Computed values

Ba3Pt8Ag (R3m, rhombohedral); r²SCAN; perceptual lightness L* 80; color coordinate a* -3; CIELAB yellow-blue coordinate b* 10; C*ab 10
NbOCl3 (P-421m); r²SCAN+rVV10; modulus of rigidity (G) 11.8 GPa; Young modulus 28.9 GPa; Poisson ratio 0.23; theoretical density 3.14 g/cm^3; bulk modulus (K) 15.0 GPa; universal anisotropy index A^U 2.6; vs experiment: NbOCl3 (P42/mnm): density 3.05 g/cm³
Fe2VSi (Fm-3m, cubic); r²SCAN; N_3d(EF) of Fe in states/(eV·Fe atom) 0.38; N_3d(EF) of V in states/(eV·V atom) 0.47; N_3p(EF) of Si in states/(eV·Si atom) 0.11
Rb2Mo2O7 (P-1, triclinic); r²SCAN shifted to the HSE06 gap; direct absorption onset at α = 1 μm⁻¹ 4.94 eV; calculated absorption onset energy minus bandgap 0.00 eV; direct absorption onset at α = 10 μm⁻¹ 5.19 eV; linear absorption coefficient (direct transitions, 589 nm) 0.00 per μm; η_max of an ideal 0.5 μm thick solar cell (direct transitions only) 0.0 %
Mg3MnNi2 (Fd-3m, cubic); r²SCAN + spin-orbit coupling; orbital magnetic moment of manganese with spins along the a axis 0.010 μ_B; orbital magnetic moment of nickel with spins along the a axis 0.024 μ_B
Mg2Pt4AlSi3 (P-4m2); r²SCAN (remark: elastically unstable); theoretical density 9.53 g/cm^3
Ba4PtCu3 (Pmm2, orthorhombic); r²SCAN; spectral width of the indefinite-permittivity range 0.00 eV; absorptive part ε2 of the interband dielectric function averaged from 800 to 2500 nm 20
CaY2Pt (Cmcm); r²SCAN; magnetization M 0.3 μB per atom
RbAgZn2Cl6 (C2/c); r²SCAN+rVV10; cell volume per atom 28 Å³ per atom
C10H10Br2Cl4CuN2 (P-1, triclinic); r²SCAN+rVV10; saturation magnetisation μ_0M_s 0.030 T
Cd2SbBr (I-42d, tetragonal); r²SCAN+rVV10; conduction-band effective mass parallel to the ab plane 0.12 m_0; electron effective mass along c 0.11 m_0
Li4TeO5 (P-1, triclinic); r²SCAN; tellurium electric field gradient (Vzz) -8.72 ×10²¹ V/m²; EFG asymmetry parameter η at the Te site 0.71